* Cd3ZnO4 in Pmn21, (011) surface: r²SCAN+rVV10 surface energy γ 1.2 J/m^2
* chalcopyrite BeCN2 in I-42d, (110) surface: DFT (r2SCAN) VBM depth below vacuum 6.4 eV